Zr-doped wurtzite Al<sub>0.75</sub>Sc<sub>0.25</sub>N with Zr on 6.25% of cation sites and charge-compensating vacancies on 2.08% of cation sites, (0001) layer biaxially strained by -1%, one Al<sub>32</sub>Sc<sub>12</sub>Zr<sub>3</sub>N<sub>48</sub> quasirandom cell, no configurational averaging | HSE06 on r2SCAN+rVV10 geometries (remark: this method missed its lab check) | calculated band-gap energy (counting any defect levels): 3.59 eV
gaseous ZnEt(SH), name: ethyl(sulfanyl)zinc | ωB97M-V//ωB97X-D3(BJ) (remark: not checked against measurements) | vertical ionization energy: 9.40 eV | adiabatic ionization potential: 9.04 eV | EA (adiabatic): 0.06 eV | anion vertical detachment energy: 0.95 eV
diamond cubic elemental silicon (#227), Al–Cr complex (Al<sub>Si</sub>–Cr<sub>i</sub>), charge 0, spin 5/2, about C3v symmetry, nucleus: Si with 4 Si at 2.35 to 2.36 Å, 4.56 Å from the atom with the most spin, mean of 3 alike | PBEsol on HSE06 geometries | Voronoi spin population of the atom: 0.012 electrons
Cu2O(100) with 5.6 bridging OH per nm² (a model of copper's native oxide), tricarbonyl(trimethylenemethane)ruthenium adsorbed on a full inhibitor layer of 3-hexyne (bound by hexyne + H* → C6H11*; 2.8 per nm²), 1.43 nm² cell | optB88-vdW//r2SCAN+rVV10 (remark: not checked against measurements) | energy of molecular adsorption, with negative values meaning bound: -0.66 eV